Computed values

bare Cu(111) slab, reaction HfCp(NMe2)3 → C11H22HfN3* + H* (by C-H scission; HfCp(NMe2)3 = (cyclopentadienyl)tris(dimethylamido)hafnium) at a full inhibitor layer of methanethiol (bound by MeSH → CH3S* + ½ H2; 6.1 per nm²), less one molecule per cell,, slab cell with a surface area of 1.48 nm²; optB88-vdW//r2SCAN+rVV10 (remark: not checked against measurements; a product has no bond to the surface, and might desorb; the inhibitors move aside, over an unknown barrier); reaction energy from the separated reactants to the adsorbed products -0.14 eV
AlCl/Ru(0001); detailed balance with unit sticking on optB88-vdW//rev-vdW-DF2 (remark: the same calculation in rev-vdW-DF2 missed its lab check on binding energies); log₁₀ of the desorption rate coefficient in s⁻¹ at 200 °C -15.6; log₁₀ of the desorption rate coefficient in s⁻¹ at 300 °C -10.2; log₁₀ of the desorption rate coefficient in s⁻¹ at 400 °C -6.5
non-crystalline In–Ga–Zn oxide with [In]:[Ga]:[Zn] = 1:3:2, O atom (bonded to 1 In and 2 Ga at 1.84 to 2.12 Å), pristine structure from quench run 5; r2SCAN meta-GGA (remark: such values missed their lab check; a learned potential made the glass); ¹⁷O C_Q 6.03 MHz; asymmetry η_Q of the quadrupole coupling tensor 0.29
EtOH adsorbed on bare MgO(100), molecularly adsorbed at 0.71 per nm²; HSE06-D3//r2SCAN+rVV10; adsorption energy, defined as E(adsorbate/surface) − E(surface) − E(free adsorbate) -0.84 eV
Si0.5Ge0.5(100)-(2×1):Cl surface with one Cl bonded to each dimer atom, recoil ejection of GeCl from the surface, kick 25° from the outward normal at a random open azimuth to the group GeCl as a whole, which has 2 Ge-Ge and 1 Ge-Si bonds to the surface and whose Ge lies 2.05 Å below the highest atom, 1.22 nm² cell at 0 K, one trajectory after a recoil of 7.157 eV; r2SCAN molecular dynamics; maximum substrate atom displacement at the moment of GeCl escape 1.13 Å
anatase-phase TiO2 with 1 Ti replaced by Al and 1 O replaced by Cl in a cell of 16 formula units, relaxed to zero stress, lowest-energy configuration sampled, SG P1; r2SCAN+rVV10 (remark: not checked against measurements); O-projected weight of the valence band edge 0.97; relative contribution of Ti orbitals to the CB edge 0.97
a-SiO2 slab with 4.1 surface OH per nm², reaction [C2H3O2]* + TiCl4 → Cl* + [C2H3O2]TiCl3 at a full inhibitor layer of acetic acid (bound by AcOH + OH* → C2H3O2* + H2O; 3.4 per nm²), less one molecule per cell,, 10 Pa gas pressure, 1.45 nm² cell; transition-state theory on ωB97M-V//r2SCAN+rVV10 (remark: not checked against measurements; an unconfirmed saddle; one patch of a glass that a learned potential made; the slab has a lower form; with estimated vibrations); log k (base 10, k in s⁻¹) for the surface reaction from the adsorbed state at 250 °C -0.8
gaseous SbBr2(NH2), name: amidodibromoantimony; ωB97M-V without VV10//ωB97X-D3(BJ); electric dipole moment 2.41 D
W(110) with its terrace covered by 0.9 F per nm², etch step *WO2F + *F → WO2F2(g) (the W is an adatom, and takes F from the terrace), A = 1.13 nm² per surface cell; rev-vdW-DF2//r2SCAN+rVV10 (remark: not checked against measurements); ΔE_rxn (to separated products) 3.81 eV; reaction energy excluding product desorption 0.57 eV; desorption energy of the volatile product 3.24 eV; energy of reaction forming the adsorbed product, lowest-energy structure found 0.14 eV; desorption energy of the gas-phase product from its most stable adsorbed configuration found 3.67 eV
MoBr* + * → Mo* + Br* on Si-terminated tetragonal MoSi2(112), with * a surface site; harmonic transition-state theory on optB88-vdW//rev-vdW-DF2 (remark: the same calculation in rev-vdW-DF2 missed its lab check on barriers); base-10 logarithm of the forward reaction rate constant in s⁻¹ at 200 °C 2.7; base-10 logarithm of the forward reaction rate constant in s⁻¹ at 300 °C 4.4; base-10 logarithm of the forward reaction rate constant in s⁻¹ at 400 °C 5.6; log10 k_b (s⁻¹ per site, unit coverages) at 300 °C 10.4
decomposition of adsorbed CCHCHCCCO to adsorbed CCHCHCC and adsorbed CO on the Ir(211) surface; rev-vdW-DF2 (remark: not checked against measurements); reaction energy at infinite separation of the adsorbed species -1.39 eV
monoclinic IGZO (P2/m), Tc-for-Ga substitution, no cation disorder, net spin moment per supercell 1 μB in charge state +3 and 2 μB in charge state +2; HSE06 hybrid DFT (remark: such barriers missed their lab check, and real ones can be far lower); electron capture barrier E_b (classical, CCD, initial charge state q = +3) 0.67 eV; nonradiative electron capture barrier in the Marcus approximation, charge state +3 before capture 0.79 eV; E_b,p (classical, CC diagram, q = +2 before capture) 0.08 eV; Marcus barrier height for hole trapping at the defect with charge +2 0.09 eV
Ni(PF3)4 adsorbed on the Al/Ni termination of NiAl(110); optB88-vdW//rev-vdW-DF2 (remark: the same calculation in rev-vdW-DF2 missed its lab check on binding energies); harmonic free energy of adsorption at 10 Pa and 200 °C 0.74 eV; harmonic free energy of adsorption at 10 Pa and 300 °C 1.02 eV; harmonic free energy of adsorption at 10 Pa and 400 °C 1.29 eV
RuAl (Pm-3m), interstitial Ru; DFT (PBEsol) (remark: the same calculation in r2SCAN missed its lab check on diffusion in compounds; uses lower magnetic states in which it wasn't relaxed); migration barrier E_m 0.11 eV; Q (formation plus migration), stoichiometric crystal at 300 °C 5.60 eV
diffusion of the W vacancy in bulk C11b WSi2; RPBE (remark: not checked against measurements); migration activation energy 5.74 eV
Ga2Se3 monolayer (α-In2Se3 prototype), -2% isotropic in-plane strain, all dipoles reversed in unison, cell fixed along the path; r2SCAN+rVV10 (remark: not checked against measurements); switching barrier 70.53 meV per 5-atom cell
Pca2_1 HfO2 (100) slab in vacuum (4 cation layers), top and bottom surfaces each with 2 adsorbed H2O per 25 Å² cell, polar direction c; LDA on r2SCAN+rVV10 geometries (remark: not checked against measurements); relative energy (references: bulk monoclinic P21/c and free H2O, 0 K) -119.1 meV per cation; energy of the uncleaved crystal above the bulk monoclinic phase (space group P21/c) 48.6 meV per cation
cubic BAs, Si replacing B (SiB), 1×10²⁰ cm⁻³ of defects in the +1 charge state, neglecting phonon-carrier scattering; r2SCAN + T-matrix and Boltzmann transport (remark: this method missed its lab check on dopants that give free carriers); average phonon-defect scattering rate at 1.5 THz 0.047 ns⁻¹; average phonon-defect scattering rate at 2 THz 0.17 ns⁻¹; average phonon-defect scattering rate at 3 THz 1.4 ns⁻¹; average phonon-defect scattering rate at 4 THz 18 ns⁻¹; average phonon-defect scattering rate at 6 THz 40 ns⁻¹; average phonon-defect scattering rate at 8 THz 13 ns⁻¹
amorphous Ga2O3, O atom (bonded to 3 Ga; 2.78 Å from the defect) at an O vacancy holding one H (charge -1; as H on metal; the missing O was bonded to 4 Ga; nearest metals Ga at 1.9 Å, Ga at 2.1 Å, Ga at 2.2 Å, Ga at 2.3 Å and Ga at 3.2 Å); HSE06 on r2SCAN geometries (remark: such values missed their lab check; a learned potential made the glass; metals trap two of the electrons, and in HSE06 such forms are almost never as stable as charge +1); ¹⁷O C_Q 3.99 MHz
dissociation of adsorbed CHC into C2* and H* on Al-terminated Al3Ti(110); harmonic transition-state theory on optB88-vdW//rev-vdW-DF2 (remark: the same calculation in rev-vdW-DF2 missed its lab check on barriers); base-10 logarithm of the forward reaction rate constant in s⁻¹ at 200 °C 3.0; base-10 logarithm of the forward reaction rate constant in s⁻¹ at 300 °C 4.9; base-10 logarithm of the forward reaction rate constant in s⁻¹ at 400 °C 6.2; log10 k_b (s⁻¹ per site, unit coverages) at 300 °C 7.8
decomposition of surface-bound CH3C(O)2CHC(CH2)O to surface-bound CH3C(O)2CHC(CH)O and hydrogen adatom on Mo(110); optB88-vdW//rev-vdW-DF2 (remark: not checked against measurements); reaction energy at infinite separation of the adsorbed species -0.18 eV
third transition state in the aqueous cleavage of the Si-O bond of Si(OH)3-OGa(OH)2(H2O) (a cluster model of a silicate of Ga) by HF2⁻, 3 further explicit waters, etchant at 1 mol/L, associative path; at this point: Si-O breaks; ωB97M-V/SMD//B3LYP-D4; Wiberg index of the scissile Si–O bond to the leaving group 0.24; intrinsic atomic orbital partial charge on the central silicon atom 1.93 e; leaving-oxygen IAO charge -0.87 e
bare (001) face of TiSi2 in the C54 structure (Strukturbericht notation), reaction [C4H9S]* + MoCl5 → Cl* + [C4H9S]MoCl4 at a full inhibitor layer of butanethiol (bound by BuSH → C4H9S* + H*; 5.1 per nm²), slab cell with a surface area of 1.57 nm²; r2SCAN+rVV10 (remark: not checked against measurements; from a constrained structure, not a true saddle; other bonds change too; the adsorbed precursor is ionized, so this holds only at about one per cell; the slab has a lower form); E_TS − E_IS, with the adsorbed state as initial state (IS) 1.19 eV
non-crystalline In–Ga–Zn oxide with [In]:[Ga]:[Zn] = 2:2:1, O atom (bonded to 3 In and 1 Ga; 2.24 Å from the defect) at interstitial H (charge +1; as a hydroxyl; nearest metals Ga at 2.4 Å, Zn at 2.6 Å, In at 2.7 Å, Ga at 2.8 Å and In at 2.9 Å); r2SCAN meta-GGA (remark: such values missed their lab check; a learned potential made the glass); ¹⁷O C_Q -2.86 MHz; asymmetry η_Q of the quadrupole coupling tensor 0.70